1. tetragonal tantalum tungsten silicide (Ta2WSi2) [P4/mbm, #127]: vdW-DF-C09 volume 15 Å^3/atom